Simulation summary

Crystal & Space group & Method & Calculated E_g [eV] \\
\hline
Ge2SiSe3 & Cm & r2SCAN+rVV10 & 0.24 \\
PdHgRb2F6 & P4/mbm & r2SCAN meta-GGA & 1.51 \\